We ran r2SCAN+rVV10 on the reaction HfCp(NMe2)3 → Hf(C5H5)(NMe2)2* + NMe2* (HfCp(NMe2)3 = (cyclopentadienyl)tris(dimethylamido)hafnium) at a full inhibitor layer of trichloro(propyl)silane (bound by Si(nPr)Cl3 → SiC3H7Cl2* + Cl*; 2.0 per nm²) on bare Cu(111) (1.48 nm² cell) (remark: not checked against measurements; a product has no bond to the surface, and might desorb; other bonds change too; the inhibitors move aside, over an unknown barrier) and found that its energy of the adsorbed products relative to the separated reactants is -0.29 eV.
We ran r2SCAN meta-GGA on an O atom (bonded to 1 In and 3 Zn; 2.79 Å from the defect) at an O vacancy holding one H (charge +1; as H on metal; the missing O was bonded to 1 In and 3 Zn; nearest metals Zn at 1.9 Å, Zn at 2.0 Å, In at 2.4 Å, Zn at 2.8 Å and Zn at 3.1 Å) in amorphous InZnO_x (In/Zn = 1/5) (remark: not checked against measurements; a learned potential made the glass; without the cell's charged background, about 0.2 eV higher per unit of positive charge; with the core hole its sign may differ) and found that its O 1s BE shift (initial state only) vs. mean O BE of the defect-free film is 0.14 eV and its initial-state oxygen 1s core-electron binding energy minus that of the same atom without the defect is 0.25 eV.